Q: What does r2SCAN+rVV10 give for monoclinic CaSn3S4 (No. 6)?
A: The DOS effective mass m*_DOS (holes) is 0.36 m₀, the valence-band effective DOS at 300 K is 5.4e+18 cm^-3 and the energy spacing of the two uppermost valence bands is 0.31 eV.